hexagonal PdSe (palladium(II) selenide) [P6₃/mmc] | LDA (remark: doubtful: it includes the strain energy of another functional's geometry) | formation energy from the elements -0.30 eV atom⁻¹
orthorhombic TaMoSe₄ [Pmmn] | MACE-MPA-0 (machine-learned potential) (remark: doubtful: it includes the strain energy of another functional's geometry) | formation energy from the elements -0.71 eV atom⁻¹
MgCd3Hg2Zn2Te8 [C2] | PBEsol+D3(BJ) | formation energy from the elements -0.19 eV atom⁻¹
monoclinic ScSiGeNbTe₈ [Cm] | PBEsol | formation energy from the elements -0.38 eV atom⁻¹
beta-nickel monoaluminide | PBE | formation energy from the elements -0.66 eV atom⁻¹ [experimental value: formation enthalpy -118.4 kJ/mol]
Na2ReIBr5, sheet | PBEsol | formation energy from the elements -0.93 eV atom⁻¹
tetragonal ordered Hf₀.₅Zr₀.₅N [P4/mmm] | LDA (remark: doubtful: it includes the strain energy of another functional's geometry) | formation energy from the elements -2.40 eV atom⁻¹
orthorhombic CoNi₂Al₂ [Imm2] | PBE | formation energy from the elements -0.26 eV atom⁻¹